Computed values

cubic In₂O₃, Rh-on-In substitution (Rh_In), charge +2, spin 1, on the In site with 6 O at a mean 2.18 Å, about Ci symmetry, nucleus: In with 6 O at 2.10 to 2.39 Å, 3.37 Å from the atom with the most spin, mean of 2 alike / PBEsol on HSE06 geometries (remark: the isotropic part lacks core polarization) / ¹¹⁵In isotropic hyperfine constant: 24.3 MHz / b(¹¹⁵In) (A∥ = a + 2b): 3.48 MHz